When the In$_3$AlAs$_4$(11$\bar{2}$0) surface (P3m1, trigonal) (thickness t = 8.4 Å) is calculated with r2SCAN+rVV10, the calculated smallest direct gap is 1.620 eV.

When BeZnTe$_2$ (Cm, monoclinic) is calculated with SCAN+rVV10, the calculated smallest direct gap is 2.388 eV.

We ran hybrid DFT (HSE06) on the Ga$_3$AlP$_2$Sb$_2$(11$\bar{2}$0) surface (P3m1, trigonal) (thickness t = 4.1 Å) and found that its calculated smallest direct gap is 2.322 eV.

When the Li$_3$CuCl$_4$(11$\bar{2}$0) surface (R3m, rhombohedral) (thickness t = 7.6 Å) is calculated with hybrid DFT (HSE06), the calculated smallest direct gap is 4.210 eV.

We ran hybrid DFT (HSE06) on the (010) surface of InAl4PAs4 (Cm) (8.1 Å film) and found that its calculated smallest direct gap is 2.130 eV.

We ran HISS on the (010) surface of LuSeO3Cl (Pnma) (3.4 Å film) and found that its calculated smallest direct gap is 6.981 eV.

We ran DFT (r2SCAN) on the (001) surface of Sb2O3 (Pccn) (10.8 Å film) and found that its calculated smallest direct gap is 2.257 eV. Experimentally, bulk Sb2O3 (orthorhombic, Pccn) has an optical gap of 3.3 eV.

We ran HISS on RaGaAs (P3m1, trigonal) and found that its calculated smallest direct gap is 1.005 eV and its direction-averaged hole mass m$_h$ (harmonic mean) is 0.241 m₀.